First-principles data

α-Al2O3 [R-3c], K on Al's site, charge -2, K relaxed off the site, no free-carrier scattering, averaged over directions
functional: r2SCAN + T-matrix and Boltzmann transport
remark: this method missed its lab check on dopants that give free carriers; the defect's scattering is probably a little low
lattice thermal conductivity at room temperature for a defect concentration of 1 × 10¹⁷ cm⁻³: 39.5 W/m-K
lattice thermal conductivity at room temperature for a defect concentration of 1 × 10¹⁸ cm⁻³: 39.3 W/m-K
κ_L at room temperature with 1 × 10¹⁹ defects/cm³: 37.8 W/m-K
κ_ph (T = 300 K, N_def = 1 × 10²⁰ cm⁻³): 29.5 W/m-K
lattice thermal conductivity at room temperature for a defect concentration of 1 × 10²¹ cm⁻³: 15.4 W/m-K

wurtzite AlN [P63mc], H substitutional on N, charge state -1, 1 unpaired electron, off-center H, resembling a vacancy-interstitial pair, phonon-carrier scattering neglected, defect concentration 1×10²⁰ cm⁻³, directionally averaged
functional: r2SCAN + T-matrix and Boltzmann transport
remark: this method missed its lab check on dopants that give free carriers; the defect's scattering is probably a little low; leaves out scattering by the defect's spin or reorientation; the change in the bonds probably reaches beyond the atoms calculated
lattice thermal conductivity κ_L at room temperature for a boundary mean free path of 20 nm: 26.2 W/m-K
lattice thermal conductivity κ_L at room temperature for a boundary mean free path of 100 nm: 48.8 W/m-K
lattice thermal conductivity κ_L at room temperature for a boundary mean free path of 1000 nm: 69.6 W/m-K

4H-SiC, Gd substitutional on Si, 4H phase, silicon k position, q = -1, 1×10²⁶ defects/m³, orientation-averaged, no scattering by free electrons or holes
functional: PBEsol (partly with r2SCAN force constants) + T-matrix and Boltzmann transport
remark: the same calculation in r2SCAN missed its lab check on dopants that give free carriers; the defect's scattering is probably a little low; from a small supercell, whose images affect the defect strongly
LTC at room temperature with the defect modelled solely by changes in interatomic force constants: 180 W/m-K

wurtzite ZnO [P63mc], As substitutional on O, charge state 0, 1 unpaired electron, defect density 1e20 cm⁻³, isotropic average
functional: PBEsol (partly with r2SCAN force constants) + T-matrix and Boltzmann transport
remark: the same calculation in r2SCAN missed its lab check; leaves out scattering by the defect's spin or reorientation; sensitive to a small gap between the defect's levels
lattice thermal conductivity κ_L at room temperature for a boundary mean free path of 20 nm: 7.87 W/m-K
lattice thermal conductivity κ_L at room temperature for a boundary mean free path of 100 nm: 12.7 W/m-K
lattice thermal conductivity κ_L at room temperature for a boundary mean free path of 1000 nm: 17.5 W/m-K